DFT results

compound; system; functional; remark; result
reaction SiH2Cl2* → SiH2Cl* + Cl* on Si-terminated CoSi2(111) precovered with 3.4 (EtCp) per nm²; surface cell area 1.49 nm²; optB88-vdW//rev-vdW-DF2; "not checked against measurements; the layer rearranges into a lower form than its reference; the layer has a lower arrangement that the search missed"; reaction energy for separately adsorbed reactants and products 0.40 eV
TaN(10-11) surface reaction TaH3* → TaH2* + H* (ε phase, N-terminated slab); -; rev-vdW-DF2; this method puts whole depositions too far uphill; reaction energy for separately adsorbed reactants and products -0.30 eV
Cl-covered Ru(10-10) (1.1 Cl atoms per nm² on the terrace); etch step *RuCl + *Cl → RuCl2(g) (the Ru is an adatom, and takes Cl from the terrace), 0.92 nm² surface cell; rev-vdW-DF2//r²SCAN+rVV10; "not checked against measurements; its electronic state is in doubt; r2SCAN+rVV10's magnetism here may be an artefact"; "ΔE to the adsorbed final state, prior to desorption 0.33 eV; reaction energy to the most stable adsorbed product state found -0.02 eV"
N2H4* → NH2NH* + H* on Rh(111) precovered with 9.9 CO/nm²; surface cell area 1.01 nm²; optB88-vdW//rev-vdW-DF2; not checked against measurements; reaction energy for separately adsorbed reactants and products 0.26 eV
amorphous Si30B8O72 (borosilicate glass, 4 B : 15 Si); reaction B-O + H2 → B-H + H-O of one molecule with one B-O bond, for cleavage of an individual 1.37 Å B–O bond chosen for a low-lying transition state, target B bearing 3 O, departing O shared by 1 B and 1 Si, bridging angle 124°; r²SCAN on r²SCAN+rVV10 geometries; "the same calculation in r2SCAN+rVV10 missed its lab check on reaction energies; the glass is a bond-switching model"; ΔE_rxn (vs. free molecule + empty glass, negative = favourable) 0.75 eV
hydroxylated α-Al2O3(0001), with 15.3 bridging OH per nm²; "reaction O-H* + O-AlH2(NEtMe2)* → (O)2AlH(NEtMe2)* + H2 (later ligand exchange; following O-H* + AlH3(NEtMe2) → O-AlH2(NEtMe2)* + H2; the grafted Al is bonded to one O and one OH of the surface), 1.37 nm² cell"; r²SCAN+rVV10; "not checked against measurements; the product probably has a lower form"; "energy of the separated products relative to the initial state -0.31 eV; reaction energy excluding product desorption -0.40 eV; energy cost of releasing the product molecule from the surface into the gas phase 0.09 eV"
reaction HfH(Cp)* → Hf(Cp)* + H* on Hf/N-terminated HfN(100); -; rev-vdW-DF2; this method puts whole depositions too far uphill; reaction energy for separately adsorbed reactants and products 0.88 eV
elementary step CF4* + * → CF3* + F* on Co(0001); -; RPBE//rev-vdW-DF2; not checked against measurements; reaction energy for separately adsorbed reactants and products 0.13 eV